First-principles data

formula; symmetry; system; functional; remark; result
polar o-phase (Pca21) ZrO2 (001) film with 6 layers of metal ions and vacuum on both sides; -; polar axis c, 1×2 cell, with 2 × (OH⁻ added on the positive face and H⁺ added on the negative face), doped with 1 N for O and 1 F for O per 53 Å² cell, dopants in the outermost cation layer at the polarization's positive face; one-shot HSE06 on r²SCAN+rVV10 orbitals and geometries; "the same calculation in r2SCAN+rVV10 missed its lab check; includes a lasting rearrangement of the host"; energy of segregation from the center of the slab (negative if exothermic) -1.423 eV per N
rutile SnO2; -; substitutional carbon on the oxygen site, net charge -1, 1 unpaired e⁻, 1E20 defects/cc, temperature 300 K, relaxation-time approx., free-carrier scattering omitted; r²SCAN + T-matrix and Boltzmann transport; "this method missed its lab check on dopants that give free carriers; the defect's scattering is probably a little low; leaves out scattering by the defect's spin or reorientation"; "phonon frequency at 50% cumulative lattice thermal conductivity 2.9 THz; Λ_ph at 50% cumulative κ_ph 81 nm"
wurtzite GaN; P63mc; Os on Ga's site, in its lowest form at each charge; DD-r²SCAN; not checked against measurements; "ΔV_rel (q = +2, E_F = E_V) 5.0 Å3; Ω_rel for q = +2 with E_F at the conduction-band minimum 17.1 Å3; change in formation energy per unit tensile biaxial strain in the (001) plane for charge state +2 with the Fermi level at the valence band maximum -185 meV/%; strain derivative of the defect formation energy for uniaxial stress along [100] (tensile strain positive), charge state +2, E_F at the VBM, minimum over defect orientations -69 meV/%; maximum strain derivative of the defect formation energy over orientations, uniaxial tension along [100], charge state +2, Fermi level at the VBM -59 meV/%"
SiH3SiH2 adsorbed on Si-terminated Mo5Si3(110); -; -; rev-vdW-DF2; -; "sum of net atomic Bader charges over the adsorbate -0.18 e; ΔWF on adsorption, 1.01 nm² per adsorbate -0.17 eV"
amorphous In-Zn oxide (In:Zn = 1:5); -; "O atom (bonded to 4 Zn; 3.28 Å from the defect) at interstitial H (charge -1; as a hydroxyl; nearest metals Zn at 2.0 Å, Zn at 2.3 Å, Zn at 2.5 Å, Zn at 2.5 Å and Zn at 2.8 Å)"; LAK on r²SCAN geometries; "such values missed their lab check; a learned potential made the glass; it may ionize in a larger cell; metals trap two of the electrons, and in HSE06 such forms are almost never as stable as charge +1"; ¹⁷O quadrupole coupling C_Q (eQV_zz/h) 2.76 MHz
Br-for-OH exchanged (5.2 nm⁻²) reconstructed amorphous InGaZnO4 with OH; -; recoil ejection of GaBr from the surface, kick along the outward normal to the group GaBr as a whole with ligands that it shared with its neighbours, which has 4 Ga-O and 1 Br-In bonds to the surface and whose Ga lies 2.33 Å below the highest atom, 1.16 nm² cell at 0 K, one trajectory after a recoil of 16.91 eV, the departing fragment being the kicked atoms with any ligands that hung on them, less any that have broken away; r²SCAN molecular dynamics; a learned potential made the glass; "retarding force on the leaving fragment at 11.8 fs 5.94 eV/Å; retarding force on the leaving fragment at 23.8 fs 4.64 eV/Å; retarding force on the leaving fragment at 37.3 fs 3.70 eV/Å; retarding force on the leaving fragment at 50.8 fs -0.76 eV/Å; retarding force on the leaving fragment at 65.8 fs 2.59 eV/Å; retarding force on the leaving fragment at 80.8 fs 5.42 eV/Å"
interstitial Sn in amorphous Ir45Ta55; -; seeded in the largest open-volume sites and relaxed, site-averaged; PBEsol on r²SCAN geometries; "not checked against measurements; a learned potential made the glass"; solution energy relative to bulk Sn 0.67 eV
clean TiN(100) surface; -; "I atom (in H2ISi; bonded to Si, and to Ti of the surface) of the adsorbed product of the step SiH2I2 → SiH2I* + I*, surface concentration Γ = 0.86 nm⁻²"; r²SCAN ΔSCF on r²SCAN+rVV10 geometries; "its lab check passed, but had no case like this; the program warned about the relaxation's electronic state; the product may have lower forms"; binding energy of the I 3d5/2 photoemission line (zero at the Fermi level, calibrated using one measured line) 620.25 eV